First-principles data

- 4H-SiC (space group P6₃mc) in which Ga replaces 6.25% of the C atoms (3.0×10²¹ cm⁻³), neutral dopants periodically arranged on hexagonal sites (4 Si neighbors, symmetry 3m), undoped lattice constants from r2SCAN, SOC omitted: TASK on r2SCAN geometries (remark: not checked against measurements; another form is close in energy, and other methods may prefer it; the conduction band edge is ill-defined) doping-induced shift ΔE of the lowest sublevel of the split CB edge for minority-spin electrons -0.463 eV, spectral wt. (lowest CB-edge sublevel, minority spin) 16 %, doping-induced shift of the second-lowest level of the split conduction band edge (minority spin) -0.189 eV, spectral weight of the second-lowest CBM-derived level (minority spin) 8 %, shift on doping of the third-lowest level into which the conduction band edge splits (minority spin) 0.026 eV, spectral weight of the third-lowest level into which the conduction band edge splits (minority spin) 10 %
- ZnO (P63mc) with Sb on 2.08% of the Zn sites (8.8×10²⁰ cm⁻³), periodic array of neutral dopants, at the undoped r2SCAN lattice, site symmetry 3m, no spin-orbit coupling: TASK on r2SCAN geometries (remark: not checked against measurements; another form is close in energy, and other methods may prefer it) dopant-induced shift of the lowest CBM sublevel -1.824 eV, lowest-sublevel spectral weight of the split conduction band minimum (CBM) 14 %, change in energy on doping of the second-lowest level arising from the conduction band edge splitting 0.218 eV, unfolded spectral weight of the second-lowest component of the split conduction band minimum 82 %
- crystalline silicon (Fd-3m) doped to 1.5×10²¹ cm⁻³ with substitutional nitrogen (3.12 atomic percent), ordered doping, neutral 3m-symmetry centers, lattice parameters constrained to undoped r2SCAN values, excluding spin-orbit coupling: TASK on r2SCAN geometries (remark: not checked against measurements; another form is close in energy, and other methods may prefer it) doping-induced shift ΔE of the lowest sublevel of the split CB edge for minority-spin electrons -0.176 eV, spectral wt. (lowest CB-edge sublevel, minority spin) 52 %, doping-induced shift of the second-lowest level of the split conduction band edge (minority spin) 0.381 eV, spectral weight of the second-lowest CBM-derived level (minority spin) 37 %
- ZnO (P63mc) with Ge on 6.25% of the Zn sites (2.6×10²¹ cm⁻³), periodic array of neutral dopants, at the undoped r2SCAN lattice, no spin-orbit coupling: HSE06 on r2SCAN geometries (remark: not checked against measurements; the conduction band edge is ill-defined) dopant-induced shift of the lowest CBM sublevel -1.714 eV, lowest-sublevel spectral weight of the split conduction band minimum (CBM) 44 %, change in energy on doping of the second-lowest level arising from the conduction band edge splitting 0.968 eV, unfolded spectral weight of the second-lowest component of the split conduction band minimum 51 %
- heavily doped SiGe (F-43m) with 3.12% substitution of Si by N ([N] = 7.3×10²⁰ cm⁻³), chemically ordered alloy, periodic neutral impurities, r2SCAN lattice of the undoped host, spin-orbit coupling neglected: HSE06 on r2SCAN geometries (remark: not checked against measurements) dopant-induced shift of the lowest CBM sublevel -0.464 eV, lowest-sublevel spectral weight of the split conduction band minimum (CBM) 12 %, change in energy on doping of the second-lowest level arising from the conduction band edge splitting 0.043 eV, unfolded spectral weight of the second-lowest component of the split conduction band minimum 67 %, energy change from undoped to doped crystal for the third-lowest sublevel of the conduction band minimum 0.177 eV, spectral weight of the third-lowest level into which the conduction band edge splits 19 %
- crystalline germanium (Fd-3m) doped to 1.4×10²¹ cm⁻³ with substitutional phosphorus (3.12 atomic percent), periodic neutral impurities, r2SCAN lattice of the undoped host, spin-orbit coupling neglected, conduction band minimum taken at the L point: LAK on r2SCAN geometries (remark: not checked against measurements) dopant-induced shift of the lowest CBM sublevel -0.371 eV, lowest-sublevel spectral weight of the split conduction band minimum (CBM) 23 %, change in energy on doping of the second-lowest level arising from the conduction band edge splitting -0.105 eV, unfolded spectral weight of the second-lowest component of the split conduction band minimum 72 %
- heavily doped GaAs (F-43m) with 3.12% substitution of As by Se ([Se] = 6.9×10²⁰ cm⁻³), neutral dopants on a regular lattice, r2SCAN cell of the dopant-free crystal, SOC off: LAK on r2SCAN geometries (remark: not checked against measurements) dopant-induced shift of the lowest CBM sublevel -0.127 eV, lowest-sublevel spectral weight of the split conduction band minimum (CBM) 84 %, change in energy on doping of the second-lowest level arising from the conduction band edge splitting 0.123 eV, unfolded spectral weight of the second-lowest component of the split conduction band minimum 15 %
- 4H-SiC (space group P6₃mc) in which Ga replaces 6.25% of the Si atoms (3.0×10²¹ cm⁻³), neutral dopants periodically arranged on hexagonal sites (4 C neighbors, symmetry 3m), undoped lattice constants from r2SCAN, SOC omitted: r²SCAN (remark: not checked against measurements; another form is close in energy, and other methods may prefer it; its carriers are neither clearly free nor bound) dopant-induced shift of the lowest CBM sublevel 0.042 eV, lowest-sublevel spectral weight of the split conduction band minimum (CBM) 24 %, change in energy on doping of the second-lowest level arising from the conduction band edge splitting 0.127 eV, unfolded spectral weight of the second-lowest component of the split conduction band minimum 40 %, energy change from undoped to doped crystal for the third-lowest sublevel of the conduction band minimum 0.408 eV, spectral weight of the third-lowest level into which the conduction band edge splits 24 %
- gallium-doped germanium (Fd-3m) with a substitutional dopant concentration of 6.8×10²⁰ cm⁻³ (1.56 at.%), periodic neutral impurities, r2SCAN lattice of the undoped host, spin-orbit coupling neglected, conduction band minimum taken at the L point: LAK on r2SCAN geometries (remark: not checked against measurements) dopant-induced shift of the lowest CBM sublevel 0.038 eV, lowest-sublevel spectral weight of the split conduction band minimum (CBM) 85 %, change in energy on doping of the second-lowest level arising from the conduction band edge splitting 0.197 eV, unfolded spectral weight of the second-lowest component of the split conduction band minimum 13 %
- InGaZnO4 (R3m) with Sb on 25% of the In sites (3.1×10²¹ cm⁻³), crystal with Ga and Zn in separate layers, periodic array of neutral dopants, at the undoped r2SCAN lattice, no spin-orbit coupling: HSE06 on r2SCAN geometries (remark: not checked against measurements; the conduction band edge is ill-defined) dopant-induced shift of the lowest CBM sublevel -1.787 eV, lowest-sublevel spectral weight of the split conduction band minimum (CBM) 48 %, change in energy on doping of the second-lowest level arising from the conduction band edge splitting 1.000 eV, unfolded spectral weight of the second-lowest component of the split conduction band minimum 49 %
- 3C-SiC (F-43m) with Te on 3.12% of the C sites (1.5×10²¹ cm⁻³), periodic array of neutral dopants, at the undoped r2SCAN lattice, no spin-orbit coupling: TASK on r2SCAN geometries (remark: not checked against measurements) dopant-induced shift of the lowest CBM sublevel -0.918 eV, lowest-sublevel spectral weight of the split conduction band minimum (CBM) 31 %, change in energy on doping of the second-lowest level arising from the conduction band edge splitting 0.031 eV, unfolded spectral weight of the second-lowest component of the split conduction band minimum 66 %
- 4H-SiC (space group P6₃mc) in which Bi replaces 6.25% of the Si atoms (3.0×10²¹ cm⁻³), ordered neutral k-site dopants, 4 C neighbors, undoped-host lattice (r2SCAN), site sym. 3m, w/o SOC: TASK on r2SCAN geometries (remark: not checked against measurements; another form is close in energy, and other methods may prefer it; its carriers are neither clearly free nor bound; the conduction band edge is ill-defined) dopant-induced shift of the lowest CBM sublevel -1.112 eV, lowest-sublevel spectral weight of the split conduction band minimum (CBM) 11 %, change in energy on doping of the second-lowest level arising from the conduction band edge splitting -0.156 eV, unfolded spectral weight of the second-lowest component of the split conduction band minimum 63 %, energy change from undoped to doped crystal for the third-lowest sublevel of the conduction band minimum 0.020 eV, spectral weight of the third-lowest level into which the conduction band edge splits 15 %